{"formula": "KNaMg₂P₂", "sg": "P4mm", "case": "neutral phosphorus vacancy defect (site 1 of 2), calculated in a cell of 24 atoms", "xc": "r2SCAN", "avg. 1NN radial relaxation around the defect (+ outward, − inward) [Å]": -0.059, "largest displacement of a host atom [Å]": 0.297}
{"formula": "Mg₄S₂SeTe", "sg": "P4mm", "xc": "PBEsol", "atomic volume [Å³/atom]": 20.4}
{"formula": "cobalt diselenide (CoSe₂)", "case": "slab model of the (001) surface, ~10 Å thick", "xc": "LDA", "E_vac − E_F [eV]": 5.29}
{"formula": "In₄NPAs₂", "sg": "Pmm2", "case": "neutral antisite phosphorus on the indium sublattice (next to 2 N), relative to the pure elements, supercell of 32 atoms", "xc": "PET-OMat-S+D3(BJ) (machine-learned potential)", "ΔE_f [eV]": 1.05}
{"formula": "potassium iododichloride (KICl₂)", "sg": "R3̄m", "case": "substitutional tellurium on the iodine site, 1 out of 7", "xc": "HSE06", "remark": "doubtful: it includes the strain energy of another functional's geometry", "substitution energy [eV]": 1.19}
{"formula": "MnGe₄Se₅", "sg": "I4", "xc": "PBEsol", "cell parameter a [Å]": 8.714, "length of lattice vector c [Å]": 5.515, "mass density [g/cc]": 5.870, "mean NN distance [Å]": 2.690, "shortest interatomic distance [Å]": 2.667}
{"formula": "RbGeF₂Cl", "sg": "P2₁/m", "xc": "r2SCAN", "remark": "doubtful", "harmonic mean of the directional hole effective masses [mₑ]": 1.243}
{"formula": "HfZrSi₂O₈", "sg": "I4̄m2", "xc": "r2SCAN", "median energy of optical transitions [eV]": 10.40}
{"formula": "spinel mercury chromium selenide", "case": "neutral selenium vacancy defect, relative to the pure elements, supercell of 28 atoms", "xc": "PBEsol", "ΔE_f [eV]": 1.83}
{"formula": "(110) TiRuRhAl surface", "sg": "F4̄3m", "case": "8.5 Å thin film", "xc": "r2SCAN", "mean NN distance [Å]": 2.544, "slab thickness between the outermost nuclei [Å]": 6.587, "shortest interatomic distance [Å]": 2.485}
{"formula": "Zr₃AlN₂", "sg": "P6₃/mmc", "case": "substitutional tin on the zirconium site (6-fold site), 1 out of 24", "xc": "r2SCAN", "remark": "doubtful: the cell's symmetry or starting geometry may have kept it from a lower structure", "cell parameter a [Å]": 3.254, "length of lattice vector c [Å]": 19.77, "mean distance between the dopant and its 6 nearest neighbours [Å]": 2.471, "change in average atomic volume [%]": 1.495}
{"formula": "Sc₃RhCu₂", "case": "slab model of the (101̄0) surface, approx. thickness: 8 Å, orientation: {211} (parent cubic basis), substitution: Ni for outermost Cu", "xc": "HISS+SOC", "computed electronic band gap [eV]": 0.00}
{"formula": "TiHf₅NbC₇", "sg": "Cm", "case": "neutral carbon vacancy defect (site 5 of 7), calculated in a cell of 42 atoms", "xc": "HSE03", "D(E) averaged from about 0.4 eV below to about 0.4 eV above E_F [states/eV per atom]": 0.175}
{"formula": "RhCo", "sg": "P2/m", "xc": "PET-OMat-S (machine-learned potential)", "shear modulus (VRH average) [GPa]": 97.55, "Young's modulus E in the Hill approximation [GPa]": 222.3, "VRH Poisson's ratio": 0.139, "longitudinal sound velocity v_l (polycrystalline) [km s⁻¹]": 4.676, "polycrystalline shear wave velocity [km s⁻¹]": 3.027, "Debye temperature from elastic constants [K]": 424.7}
{"formula": "Ba6PdAu2Ag", "sg": "R3", "xc": "r2SCAN", "D(E) averaged from about 0.4 eV below to about 0.4 eV above E_F [states/eV per atom]": 0.691}
{"formula": "Nb4HgAlC2", "sg": "Amm2", "xc": "PBEsol", "atomic volume [Å³/atom]": 14.9}